Calculated properties

Compound, Case, Functional, Remark, Prefactor of the rate constant at 300 °C [s⁻¹]
outward hopping of F at the Si termination of Mo3Si(110), "3 F adatoms per cell (4.4 nm⁻²), the most weakly bound one resurfacing from its preferred site at most 2.15 Å deep to its preferred surface site while the rest remain adsorbed", rev-vdW-DF2, "not checked against measurements; only for the fall into a nearer minimum, so the whole way out may be far slower; the saddle leads to a state with another adatom moved", 7.2e+12